Q: What does r2SCAN give for Sr3LaO4 (P4/mmm)?
A: The reflectivity difference ΔR between polarisations at λ = 633 nm is 22 points, the ⟨ε2^inter⟩ (λ = 800–2500 nm) is 3.3, the volume-normalized absorption cross-section of a small spherical particle in water, averaged over λ = 700–1350 nm is 36.0 μm² per μm³ and the volume-normalized absorption cross-section of a small spherical particle in water, averaged over λ = 400–700 nm is 8.8 μm² per μm³.

Task: estimate the r2SCAN result for Li₄NbO₄ (#87).
Answer: reflectivity difference ΔR between polarisations at λ = 633 nm 82 points, ⟨ε2^inter⟩ (λ = 800–2500 nm) 0.0, volume-normalized absorption cross-section of a small spherical particle in water, averaged over λ = 700–1350 nm 0.8 μm² per μm³ and volume-normalized absorption cross-section of a small spherical particle in water, averaged over λ = 400–700 nm 33.3 μm² per μm³

Task: estimate the r2SCAN result for Ca₄NdO₅ (#12).
Answer: reflectivity difference ΔR between polarisations at λ = 633 nm 56 points, ⟨ε2^inter⟩ (λ = 800–2500 nm) 1.8, volume-normalized absorption cross-section of a small spherical particle in water, averaged over λ = 700–1350 nm 30.3 μm² per μm³ and volume-normalized absorption cross-section of a small spherical particle in water, averaged over λ = 400–700 nm 9.3 μm² per μm³

Task: estimate the r2SCAN result for Mg₈Cu₈GaSn₇ (#216).
Answer: reflectivity difference ΔR between polarisations at λ = 633 nm 0 points and red-green coordinate a* minus yellow-blue coordinate b* 69